Computed values

When W₃Mo₃B₄ in Amm2 is calculated with r2SCAN meta-GGA, the interband contribution to ε_2 at 0.5 eV is 116, the interband contribution to ε_2 at 0.75 eV is 74, the interband contribution to ε_2 at 1 eV is 42, the interband contribution to ε_2 at 1.25 eV is 40, the interband contribution to ε_2 at 1.5 eV is 41 and the interband contribution to ε_2 at 2 eV is 22.
When Zr₄Ge₃Si in Pm is calculated with r2SCAN meta-GGA, the interband contribution to ε_2 at 0.5 eV is 68, the interband contribution to ε_2 at 0.75 eV is 52, the interband contribution to ε_2 at 1 eV is 38, the interband contribution to ε_2 at 1.25 eV is 31, the interband contribution to ε_2 at 1.5 eV is 25 and the interband contribution to ε_2 at 2 eV is 18.
When MgCuZn in Imma is calculated with r2SCAN meta-GGA, the interband contribution to ε_2 at 3 eV is 12 and the interband contribution to ε_2 at 5 eV is 3.4.
When La₃Pt₈Ge in R3m is calculated with r2SCAN meta-GGA, the interband contribution to ε_2 at 0.5 eV is 86, the interband contribution to ε_2 at 0.75 eV is 46, the interband contribution to ε_2 at 1 eV is 29, the interband contribution to ε_2 at 1.25 eV is 23, the interband contribution to ε_2 at 1.5 eV is 20 and the interband contribution to ε_2 at 2 eV is 23.
We ran r2SCAN meta-GGA on LaZn₂Ge in P4/mmm and found that its interband contribution to ε_2 at 0.5 eV is 29, its interband contribution to ε_2 at 0.75 eV is 45, its interband contribution to ε_2 at 1 eV is 46, its interband contribution to ε_2 at 1.25 eV is 49, its interband contribution to ε_2 at 1.5 eV is 39 and its interband contribution to ε_2 at 2 eV is 21.
We ran r2SCAN meta-GGA on Ca₃Al₁₁ in Immm and found that its interband contribution to ε_2 at 0.5 eV is 78, its interband contribution to ε_2 at 0.75 eV is 69, its interband contribution to ε_2 at 1 eV is 40, its interband contribution to ε_2 at 1.25 eV is 33, its interband contribution to ε_2 at 1.5 eV is 30 and its interband contribution to ε_2 at 2 eV is 30.
We ran r2SCAN meta-GGA on YMgNi4Sn2 in R-3m and found that its interband contribution to ε_2 at 3 eV is 8.5 and its interband contribution to ε_2 at 5 eV is 8.3.
When Ho2NiGe6 in Amm2 is calculated with r2SCAN meta-GGA, the interband contribution to ε_2 at 0.5 eV is 50, the interband contribution to ε_2 at 0.75 eV is 44, the interband contribution to ε_2 at 1 eV is 46, the interband contribution to ε_2 at 1.25 eV is 31, the interband contribution to ε_2 at 1.5 eV is 28 and the interband contribution to ε_2 at 2 eV is 23.
When Sr₂ZnInN in P2₁/m is calculated with r2SCAN+rVV10, the interband contribution to ε_2 at 0.5 eV is 25, the interband contribution to ε_2 at 0.75 eV is 22, the interband contribution to ε_2 at 1 eV is 11, the interband contribution to ε_2 at 1.25 eV is 9.7, the interband contribution to ε_2 at 1.5 eV is 9.1 and the interband contribution to ε_2 at 2 eV is 8.3.
We ran r2SCAN meta-GGA on HfPdSn in P63mc and found that its interband contribution to ε_2 at 3 eV is 17 and its interband contribution to ε_2 at 5 eV is 11.
When ZrSiP₂ in Pm is calculated with r2SCAN meta-GGA, the interband contribution to ε_2 at 3 eV is 20 and the interband contribution to ε_2 at 5 eV is 17.
When LaScMgGa in F-43m is calculated with r2SCAN meta-GGA, the interband contribution to ε_2 at 0.5 eV is 7.7, the interband contribution to ε_2 at 0.75 eV is 34, the interband contribution to ε_2 at 1 eV is 39, the interband contribution to ε_2 at 1.25 eV is 27, the interband contribution to ε_2 at 1.5 eV is 25 and the interband contribution to ε_2 at 2 eV is 26.
We ran r2SCAN meta-GGA on BaCa₂YPd in P4/mmm and found that its interband contribution to ε_2 at 3 eV is 3.9 and its interband contribution to ε_2 at 5 eV is 3.2.
When DyZn12 in I4/mmm is calculated with r2SCAN meta-GGA, the interband contribution to ε_2 at 3 eV is 19 and the interband contribution to ε_2 at 5 eV is 4.7.
We ran r2SCAN meta-GGA on Pd₂Se₃ in C2/m and found that its interband contribution to ε_2 at 0.5 eV is 52, its interband contribution to ε_2 at 0.75 eV is 38, its interband contribution to ε_2 at 1 eV is 36, its interband contribution to ε_2 at 1.25 eV is 32, its interband contribution to ε_2 at 1.5 eV is 29 and its interband contribution to ε_2 at 2 eV is 23.
When Rh₂IrAl in I4/mmm is calculated with r2SCAN meta-GGA, the interband contribution to ε_2 at 3 eV is 23 and the interband contribution to ε_2 at 5 eV is 6.3.